{"formula": "the reaction PH3* → PH2* + H* on Ir(111)", "xc": "optB88-vdW//rev-vdW-DF2", "remark": "the same calculation in rev-vdW-DF2 missed its lab check; the saddle is mainly another motion than the bond's breaking", "activation energy from the adsorbed reactant [eV]": 0.35, "energy of the activated complex relative to the reactant in the gas phase [eV]": -1.53}
{"formula": "loss of one H atom from adsorbed CH2C(C)CH2 to the Ru(10-15) surface, leaving CH2C(C)CH* and H*", "xc": "optB88-vdW//rev-vdW-DF2", "remark": "the same calculation in rev-vdW-DF2 missed its lab check", "activation energy from the adsorbed reactant [eV]": 1.28}
{"formula": "HBr(ads) → Br(ads) + H(ads) on Mo(110) with 6.2 Br atoms per nm² preadsorbed", "case": "cell cross-section 1.12 nm^2", "xc": "RPBE//rev-vdW-DF2", "remark": "the saddle is mainly another motion than the bond's breaking; the reactant is unbound in this method, so this means little", "activation energy from the adsorbed reactant [eV]": 0.05}
{"formula": "reaction cyclo[C(CHC)CHCHCHCH]* → CHCHCHC(CH)CHC* on Rh(111) precovered with 4.0 CO per nm²", "case": "cell cross-section 1.01 nm^2", "xc": "rev-vdW-DF2", "remark": "this method missed its lab check on clean surfaces' barriers", "activation energy from the adsorbed reactant [eV]": 1.14, "reverse activation barrier from the adsorbed product [eV]": 0.49, "change in transition-state energy from the clean surface, with both energies relative to the gas [eV]": -0.22}
{"formula": "the reaction CH3F* → CH3* + F* on Si-terminated tetragonal MoSi2(112)", "xc": "r2SCAN+rVV10//rev-vdW-DF2", "remark": "the same calculation in rev-vdW-DF2 missed its lab check; a structure isn't fully relaxed", "activation energy from the adsorbed reactant [eV]": 0.49, "energy of the activated complex relative to the reactant in the gas phase [eV]": 0.24}
{"formula": "reaction Ru(CH3NC(CH3)NCH2)(Me-amd)(CO)2* → Ru(Me-amd)(CO)2* + CH3NC(CH3)NCH2* on Ru/Si-terminated CsCl-type RuSi(110)", "case": "Me-amd: N,N'-dimethylacetamidinate", "xc": "optB88-vdW//rev-vdW-DF2", "remark": "the same calculation in rev-vdW-DF2 missed its lab check", "activation energy from the adsorbed reactant [eV]": 0.96}
{"formula": "the reaction AlH2(N(CH3)2)* → AlH(N(CH3)2)* + H* on Al/Ni-terminated NiAl(110)", "xc": "rev-vdW-DF2", "remark": "this method missed its lab check", "activation energy from the adsorbed reactant [eV]": 0.14, "energy of the activated complex relative to the reactant in the gas phase [eV]": -2.25}
{"formula": "Al(CH3)2F* dissociation to Al(CH3)2* + F* on the IrAl(110) surface exposing both Al and Ir", "xc": "rev-vdW-DF2", "remark": "this method missed its lab check", "activation energy from the adsorbed reactant [eV]": 1.17, "energy of the activated complex relative to the reactant in the gas phase [eV]": -0.88}
{"formula": "surface decomposition of SiClI* to SiI* + Cl* on the Si termination of NbSi2(10-12)", "xc": "r2SCAN+rVV10//rev-vdW-DF2", "remark": "the same calculation in rev-vdW-DF2 missed its lab check", "activation energy from the adsorbed reactant [eV]": 0.38}
{"formula": "the reaction CH3C(CH2)NH2* → CH2C(CH2)NH2* + H* on Al-terminated θ-CuAl2(001)", "xc": "optB88-vdW//rev-vdW-DF2", "remark": "the same calculation in rev-vdW-DF2 missed its lab check", "activation energy from the adsorbed reactant [eV]": 1.54, "energy of the activated complex relative to the reactant in the gas phase [eV]": -0.35}
{"formula": "the reaction Zn(C2H5)(dmap)* → Zn(dmap)* + C2H5* on Cu(111)", "case": "dmap: 1-dimethylamino-2-propoxide", "xc": "r2SCAN+rVV10//rev-vdW-DF2", "remark": "the same calculation in rev-vdW-DF2 missed its lab check", "activation energy from the adsorbed reactant [eV]": 0.23, "energy of the activated complex relative to the reactant in the gas phase [eV]": -1.75}
{"formula": "SiCl3CH2CHCH2(ads) → CH2CHCH2(ads) + SiCl3(ads) on IrSi(011) with Si termination, axes b < a < c", "xc": "r2SCAN+rVV10//rev-vdW-DF2", "remark": "the same calculation in rev-vdW-DF2 missed its lab check", "activation energy from the adsorbed reactant [eV]": 1.61, "energy of the activated complex relative to the reactant in the gas phase [eV]": 0.01}